Simulation summary

- K2VFCl4 in P4/mmm: PBEsol net magnetization 0.2 μB per atom